| Compound | System | Theory | Substitutional energy [eV] |
|---|---|---|---|
| Sb1 Sc1 Se3 | Ge_Sb in a sheet, 1 out of 4 | r²SCAN | 0.46 |